First-principles data

crystal & symmetry & theory & volume [Å³/atom] \\
\hline
rhombohedral lithium indium silver oxide LiInAg$_6$O$_4$ & No. 166 & MACE-MPA-0 (machine-learned potential) & 18.6 \\